At the r²SCAN-D4/SMD//B3LYP-D4 level, the wet-etch step in which aqueous OH⁻ and N(CH3)4⁺ together break the Si-O bond of the SiO2 model Si(OH)F2-OSi(OH)3 (3 further explicit waters, etchant at 1 mol/L, its parts already together, associative path) (remark: this method missed its lab check; in ωB97M-V/SMD it lies below a neighboring minimum, so is no barrier from that side) shows a Gibbs energy of the first transition state relative to the separated reactants (Si-O forms, 25 °C) of -22.1 kJ/mol. At the r²SCAN-D4/SMD//B3LYP-D4 level, the aqueous cleavage of the Ge-O bond of Ge(GeH3)(OH)2-OGeH3 (a cluster model of germanium's native oxide) by H2O2 (keeping its O-O bond) (3 further explicit waters, etchant at 1 mol/L, associative path) (remark: this method missed its lab check; in ωB97M-V/SMD it lies below a neighboring minimum, so is no barrier from that side) shows a Gibbs energy of the first transition state relative to the separated reactants (Ge-O forms and 2 H transfers, 25 °C) of 54.3 kJ/mol, a Gibbs energy of the second transition state relative to the separated reactants (H transfer, 25 °C) of 53.0 kJ/mol and a Gibbs energy of the third transition state relative to the separated reactants (Ge-O breaks, 25 °C) of 40.4 kJ/mol. According to r²SCAN-D4/SMD//B3LYP-D4, the aqueous cleavage of the Ge-H bond of GeH3-H by OH⁻ with N(CH3)4⁺ (3 further explicit waters, etchant at 1 mol/L, its parts already together, associative path) (remark: this method missed its lab check; the vibrations don't confirm a saddle) has a Gibbs energy of the first transition state relative to the separated reactants (Ge-O forms, 25 °C) of 106.9 kJ/mol. At the PBE0-D3(BJ)/SMD//B3LYP-D4 level, the aqueous etching reaction in which HF acts with H3PO4 to split the Si–N bond of Si(NH2)F2-N(SiH3)2 (a model cluster for Si3N4) (3 further explicit waters, etchant at 1 mol/L, its parts already together, associative path) (remark: this method missed its lab check; no saddle was found, so a constrained structure stands in for it; in ωB97M-V/SMD it lies below a neighboring minimum, so is no barrier from that side) shows a Gibbs energy of the first transition state relative to the separated reactants (Si-F forms, 25 °C) of 20.4 kJ/mol.